Cl/Si(001)-(2×1), neutral C atom on Si's site, slab model with a 2.36 nm² lateral cell by r2SCAN+rVV10 (remark: this method missed its lab check) → ΔE_seg (L9 → L1, surface layer), <0 favourable 0.81 eV, ΔE(9→2), negative when favorable -0.52 eV, ΔE(9→3) between dimer rows, negative when favorable 0.39 eV, segregation energy from the ninth to the third atomic layer (under a dimer row), negative if favourable -0.46 eV, ΔE(9→4) between dimer rows, negative when favorable 0.26 eV, layer-9-to-layer-4 segregation energy, beneath-dimer-row position, negative values favour segregation -0.42 eV
clean Si(001)-(2×1) under −1.5% biaxial strain, neutral Sn atom on Si's site, slab model with a 2.29 nm² lateral cell by RPBE//r2SCAN+rVV10 (remark: r2SCAN+rVV10 missed its lab check) → ΔE_seg (L9 → L1, surface layer), <0 favourable -1.19 eV, ΔE(9→2), negative when favorable -0.36 eV, ΔE(9→3) between dimer rows, negative when favorable -0.33 eV, segregation energy from the ninth to the third atomic layer (under a dimer row), negative if favourable -0.19 eV, ΔE(9→4) between dimer rows, negative when favorable -0.25 eV, layer-9-to-layer-4 segregation energy, beneath-dimer-row position, negative values favour segregation 0.07 eV
H/Ge(001)-(2×1), neutral Sn atom on Ge's site, slab model with a 1.28 nm² lateral cell by HSE06-D3(BJ)//r2SCAN+rVV10 (remark: r2SCAN+rVV10 missed its lab check) → ΔE_seg (L9 → L1, surface layer), <0 favourable -0.04 eV, ΔE(9→2), negative when favorable -0.09 eV, ΔE(9→3) between dimer rows, negative when favorable -0.21 eV, segregation energy from the ninth to the third atomic layer (under a dimer row), negative if favourable 0.12 eV, ΔE(9→4) between dimer rows, negative when favorable -0.13 eV, layer-9-to-layer-4 segregation energy, beneath-dimer-row position, negative values favour segregation 0.13 eV
bare GaAs(001)-c(4×4)α, neutral In atom on Ga's site, slab model with a 1.28 nm² lateral cell by RPBE//r2SCAN+rVV10 (remark: r2SCAN+rVV10 missed its lab check) → ΔE_seg (L9 → L1, surface layer), <0 favourable -0.20 eV, segregation energy from the ninth atomic layer to the third atomic layer (negative if favourable) -0.16 eV, segregation energy from the ninth atomic layer to the fifth atomic layer (negative if favourable) -0.01 eV, segregation energy from the ninth atomic layer to the seventh atomic layer (negative if favourable) -0.02 eV
Cl-covered Si(001)-2×1, neutral Bi atom on Si's site, 2.36 nm² cell by HSE06-D3(BJ)//r2SCAN+rVV10 (remark: r2SCAN+rVV10 missed its lab check; its electronic state is in doubt) → ΔE_seg (L9 → L1, surface layer), <0 favourable -0.07 eV, ΔE(9→2), negative when favorable -0.21 eV, ΔE(9→3) between dimer rows, negative when favorable -0.15 eV, segregation energy from the ninth to the third atomic layer (under a dimer row), negative if favourable 0.05 eV, ΔE(9→4) between dimer rows, negative when favorable -0.18 eV, layer-9-to-layer-4 segregation energy, beneath-dimer-row position, negative values favour segregation 0.11 eV
H-covered Si(001)-2×1, strained by +1.5% in its plane, neutral P atom on Si's site, slab model with a 2.44 nm² lateral cell by rev-vdW-DF2//r2SCAN+rVV10 (remark: r2SCAN+rVV10 missed its lab check) → ΔE_seg (L9 → L1, surface layer), <0 favourable 0.06 eV, ΔE(9→2), negative when favorable -0.09 eV, ΔE(9→3) between dimer rows, negative when favorable 0.21 eV, segregation energy from the ninth to the third atomic layer (under a dimer row), negative if favourable -0.23 eV, ΔE(9→4) between dimer rows, negative when favorable 0.13 eV, layer-9-to-layer-4 segregation energy, beneath-dimer-row position, negative values favour segregation -0.14 eV
H/Ge(001)-(2×1), neutral Sb atom on Ge's site, slab model with a 1.28 nm² lateral cell by rev-vdW-DF2//r2SCAN+rVV10 (remark: r2SCAN+rVV10 missed its lab check) → ΔE_seg (L9 → L1, surface layer), <0 favourable 0.09 eV, ΔE(9→2), negative when favorable -0.14 eV, ΔE(9→3) between dimer rows, negative when favorable -0.11 eV, segregation energy from the ninth to the third atomic layer (under a dimer row), negative if favourable -0.10 eV, ΔE(9→4) between dimer rows, negative when favorable -0.13 eV, layer-9-to-layer-4 segregation energy, beneath-dimer-row position, negative values favour segregation -0.02 eV
H-covered Si(001)-2×1, strained by +1.5% in its plane, neutral Ge atom on Si's site, slab model with a 2.44 nm² lateral cell by HSE06-D3(BJ)//r2SCAN+rVV10 (remark: r2SCAN+rVV10 missed its lab check) → ΔE_seg (L9 → L1, surface layer), <0 favourable 0.09 eV, ΔE(9→2), negative when favorable -0.02 eV, ΔE(9→3) between dimer rows, negative when favorable -0.04 eV, segregation energy from the ninth to the third atomic layer (under a dimer row), negative if favourable 0.04 eV, ΔE(9→4) between dimer rows, negative when favorable -0.04 eV, layer-9-to-layer-4 segregation energy, beneath-dimer-row position, negative values favour segregation 0.04 eV
Cl-covered Ge(001)-2×1, neutral As atom on Ge's site, 1.28 nm² cell by HSE06-D3(BJ)//r2SCAN+rVV10 (remark: r2SCAN+rVV10 missed its lab check; its electronic state is in doubt) → ΔE_seg (L9 → L1, surface layer), <0 favourable 0.39 eV, ΔE(9→2), negative when favorable -0.19 eV, ΔE(9→3) between dimer rows, negative when favorable 0.01 eV, segregation energy from the ninth to the third atomic layer (under a dimer row), negative if favourable -0.14 eV, ΔE(9→4) between dimer rows, negative when favorable -0.01 eV, layer-9-to-layer-4 segregation energy, beneath-dimer-row position, negative values favour segregation -0.09 eV
Cl/Ge(001)-(2×1), neutral In atom on Ge's site, slab model with a 1.28 nm² lateral cell by rev-vdW-DF2//r2SCAN+rVV10 (remark: r2SCAN+rVV10 missed its lab check) → ΔE_seg (L9 → L1, surface layer), <0 favourable -0.55 eV, ΔE(9→2), negative when favorable -0.07 eV, ΔE(9→3) between dimer rows, negative when favorable -0.27 eV, segregation energy from the ninth to the third atomic layer (under a dimer row), negative if favourable 0.16 eV, ΔE(9→4) between dimer rows, negative when favorable -0.16 eV, layer-9-to-layer-4 segregation energy, beneath-dimer-row position, negative values favour segregation 0.15 eV
H/Ge(001)-(2×1), neutral B atom on Ge's site, slab model with a 1.28 nm² lateral cell by rev-vdW-DF2//r2SCAN+rVV10 (remark: r2SCAN+rVV10 missed its lab check) → ΔE_seg (L9 → L1, surface layer), <0 favourable -0.17 eV, ΔE(9→2), negative when favorable 0.09 eV, ΔE(9→3) between dimer rows, negative when favorable 0.31 eV, segregation energy from the ninth to the third atomic layer (under a dimer row), negative if favourable -0.03 eV, ΔE(9→4) between dimer rows, negative when favorable 0.22 eV, layer-9-to-layer-4 segregation energy, beneath-dimer-row position, negative values favour segregation -0.10 eV